We ran PBEsol with spin–orbit coupling on bismuth-IV (space group Cmce) and found that its resistivity at 300 K (a) is 200 μΩ cm, its resistivity at 300 K (b) is 160 μΩ cm and its resistivity at 300 K (c) is 140 μΩ cm. In experiments on Bi (R-3m), the resistivity is 130 μΩ cm (along c, 298 K). In experiments on Bi (trigonal, R-3m), the resistivity is 107 μΩ cm (single crystal, in the basal plane, 273 K).
When monoclinic Sr$_{2}$GeO$_{4}$ (strontium orthogermanate) (space group P2$_{1}$/c) is calculated with r2SCAN meta-GGA, the mean on site force constant (Sr) is 115 N/m, the mean on site force constant (Ge) is 602 N/m and the mean on site force constant (O) is 204 N/m.
When positive charge carriers (holes) in cubic HoAl$_{3}$ (space group Pm$\bar{3}$m) is calculated with r²SCAN with spin–orbit coupling (remark: The undoped crystal's own electrons and holes change the coefficient by 10 μV/K or more up to 10²¹ per cm³ at 300 K, up to 10²¹ at 600 K and up to 10²¹ at 900 K, and the second set's often at heavier doping and lower temperature too. Those values, of which some even have their sign reversed, hang on the overlap, and on giving electrons and holes the same relaxation time. r2SCAN can close a real gap. In the DFT code and without spin-orbit coupling, HSE06 gives these bands no gap), the highest power factor over relaxation time (300 K) is 0.0028 ×10¹⁰ W/(m K² s).
When tetragonal LaAu$_{2}$Si$_{2}$ (space group I4/mmm) is calculated with r2SCAN meta-GGA, the highest mode slope is 6.8 cm-1/GPa, the highest mode Gruneisen parameter is 1.91, the least Gruneisen parameter of modes from 50 cm-1 is 1.82 and the bulk modulus is 117 GPa.
We ran HSE06 with spin–orbit coupling on antiperovskite Ba$_{3}$SnO (space group Pm$\bar{3}$m) and found that its undoped conductivity over relaxation time (300 K) is 1.4 ×10¹⁸ per Ω m s, its undoped conductivity over relaxation time (600 K) is 4.4 ×10¹⁸ per Ω m s and its undoped conductivity over relaxation time (900 K) is 7.6 ×10¹⁸ per Ω m s.
We ran HSE06 with spin–orbit coupling on positive charge carriers (holes) in orthorhombic CaTaO$_{2}$N (calcium tantalum oxynitride) (space group Pmc2$_{1}$) and found that its highest power factor over relaxation time (300 K) is 25 ×10¹⁰ W/(m K² s), its highest power factor over relaxation time (600 K) is 40 ×10¹⁰ W/(m K² s) and its highest power factor over relaxation time (900 K) is 55 ×10¹⁰ W/(m K² s).
When TlNdSe2 (space group R-3m) is calculated with r²SCAN+rVV10, the rms displacement along one axis at 0 K (Tl) is 0.045 Å, the rms displacement along one axis at 0 K (Nd) is 0.037 Å and the rms displacement along one axis at 0 K (Se) is 0.044 Å.
When Sr3FeRhO6 (space group R-3c) is calculated with r²SCAN+U and HSE06, the static dielectric constant is 14.1.
We ran r2SCAN meta-GGA on monoclinic Mg$_{2}$ZnN$_{2}$ (space group C2/m) and found that its percent change of axes for 1 percent of volume (a) is 0.61, its percent change of axes for 1 percent of volume (b) is -0.03 and its percent change of axes for 1 percent of volume (c) is 0.59.
We ran r2SCAN meta-GGA on monoclinic Sc$_{2}$OSe$_{2}$ (space group C2/m) and found that its highest phonon frequency is 692 cm-1, its highest longitudinal phonon frequency at gamma is 692 cm-1, its mean phonon frequency is 229 cm-1, its Debye temperature of the mean phonon frequency is 439 K, its widest phonon gap is 58 cm-1 and its zero point energy is 42.6 meV/atom.
When Gd3InO6 (space group R-3) (at 600 K) is calculated with r2SCAN meta-GGA, the frequency below which heat is carried (50%) is 50 cm-1 and the frequency below which heat is carried (90%) is 125 cm-1.
We ran r2SCAN meta-GGA on triclinic Ba$_{7}$Nb$_{3}$O$_{15}$ (space group P1) (remark: without LO-TO splitting) and found that its highest zone-center phonon frequency is 789 cm⁻¹.
We ran r²SCAN with spin–orbit coupling on positive charge carriers (holes) in monoclinic CuInTeS (space group Cc) (remark: The undoped crystal's own electrons and holes change the coefficient by 10 μV/K or more up to 10¹⁸ per cm³ at 600 K and up to 10¹⁹ at 900 K, and the second set's often at heavier doping and lower temperature too. Those values, of which some even have their sign reversed, hang on the gap, and on giving electrons and holes the same relaxation time. r2SCAN usually makes a gap too narrow. HSE06 gives these bands a gap of 1.00 eV) and found that its Seebeck coefficient at 600 K (doping 1e+18 per cm³) is 314 μV/K, its Seebeck coefficient at 600 K (doping 1e+19 per cm³) is 439 μV/K, its Seebeck coefficient at 600 K (doping 1e+20 per cm³) is 259 μV/K and its Seebeck coefficient at 600 K (doping 1e+21 per cm³) is 117 μV/K.
We ran r²SCAN+rVV10 on tetragonal ThSiTe (space group I4/mmm) and found that its volume is 26.6 Å³ per atom.
We ran PBEsol with spin–orbit coupling on orthorhombic Ag$_{3}$Sn (space group Imm2) and found that its plasma energy is 7.2 eV, its root mean square Fermi speed is 1.15 ×10⁶ m/s, its states of both spins at Fermi level is 0.27 per eV per atom, its electron phonon coupling lambda is 0.33, its transport electron phonon coupling is 0.34 and its phonon energy below which half of the transport coupling lies is 8.9 meV.
When the La 3d5/2 core level of LaIr4B4 (space group P42/n) is calculated with HSE06 hybrid DFT, the binding energy from the Fermi level is 827.58 eV.